{"formula": "rock-salt BaSe", "sg": "No. 225", "xc": "HSEsol", "calculated least direct gap [eV]": 2.90, "lab value": "smallest direct gap 3.66 eV (NaCl type, single crystal, 2 K, direct gap at X point)"}